Computed values

crystal; space group; functional; remark; highest-frequency Γ mode without LO–TO splitting [1/cm]
ordered Cs0.5K0.5CdAs; P4mm, tetragonal; r2SCAN; without LO-TO splitting; 173